the reaction Al(C2H5)(Cp)* → Al(Cp)* + C2H5* on Al/Ni-terminated NiAl(110); rev-vdW-DF2; Al-C bond length in the transition state (breaking bond): 2.66 Å; imaginary frequency of the transition state (magnitude, rigid slab): 94 1/cm; net atomic Bader charges summed over the adsorbate in the transition state: 0.09 e; ZPE correction to Ea,fwd: 0.02 eV